RbLuO₂ [P6₃/mmc, no. 194] by r2SCAN meta-GGA → basal-plane hole effective mass 1.6 m_0, hole mass parallel to the c-axis 19 m_0
maricite NaMnPO₄ [Pnma, no. 62] by r2SCAN+U → m_h* along a 2.8 m_0, effective hole mass parallel to b 7.8 m_0, hole mass parallel to the c-axis 11 m_0
Cd(NH₃)₂Br₂ [C2/m, no. 12] by r2SCAN+rVV10 → hole effective mass along a direction 7° from [101] 1.6 m_0, hole effective mass along a direction 31° from [101̄] 2.2 m_0, effective hole mass parallel to b 2.2 m_0
Na2YSbSe4 [P2/m] by r2SCAN+rVV10 → m* of holes at 9° from the a-axis 0.22 m_0, m_h at 9° to the (001) plane normal 1.1 m_0, effective hole mass parallel to b 1.2 m_0
Ag2PO3F [C2/c] by r2SCAN meta-GGA → m* of holes at 2° from the a-axis 3.9 m_0, effective hole mass parallel to b 11 m_0, m_h at 2° to the (001) plane normal 35 m_0
heidornite (Na₂Ca₃B₅O₈(SO₄)₂(OH)₂Cl) by r2SCAN meta-GGA → effective hole mass parallel to b 16 m_0
MgGa₂SnN₄ [I4̄2m, no. 121] by r2SCAN meta-GGA → basal-plane hole effective mass 1.1 m_0, hole mass parallel to the c-axis 1.2 m_0
C₈H₁₂CdN₈O₄ [P2₁/c, no. 14] by r2SCAN+rVV10 → m_h* along a 1.6 m_0
PrGdCu2O2S2 [P4mm] by r2SCAN meta-GGA → basal-plane hole effective mass 0.95 m_0, hole mass parallel to the c-axis 4.9 m_0
Lu₄Hf₃O₁₂ [P1̄, no. 2] by r2SCAN meta-GGA → effective hole mass along a direction tilted 34° from the c axis 5.3 m_0, hole mass 24° off the (010) normal 5.6 m_0, hole effective mass at 27 degrees from the direction perpendicular to the bc plane 8.8 m_0
Y₆Ge₃S₁₄ [P3, no. 143] by r2SCAN meta-GGA → basal-plane hole effective mass 5.7 m_0, hole mass parallel to the c-axis 14 m_0
SrPr2Se4 [I-42d] by r2SCAN+rVV10 → basal-plane hole effective mass 0.62 m_0, hole mass parallel to the c-axis 10 m_0
BaMn₃Fe₃O₁₁ [Cmcm, no. 63] by r2SCAN+U → effective hole mass parallel to b 1.4 m_0, m_h* along a 5.1 m_0
CsZnScTe2Se [Cmcm] by r2SCAN+rVV10 → m_h* along a 0.16 m_0, hole mass parallel to the c-axis 1.8 m_0, effective hole mass parallel to b 3.9 m_0
Na₅AcO₄ [C2/m, no. 12] by r2SCAN meta-GGA → hole effective mass along a direction 23° from [101] 0.61 m_0, effective hole mass parallel to b 15 m_0
Tl₃UGe₂Te₆ [C2/m, no. 12] by r2SCAN+rVV10 → effective hole mass parallel to b 0.82 m_0, hole effective mass along a direction 18° from [101] 0.97 m_0, hole effective mass along a direction 13° from [101̄] 1.2 m_0